Simulation summary

- diffusion of the interstitial N along the Σ5 (310)[001] symmetric tilt grain boundary in θ-CuAl2: PBEsol (remark: not checked against measurements) E_seg relative to the same defect in bulk CuAl2 (negative = bound) -0.15 eV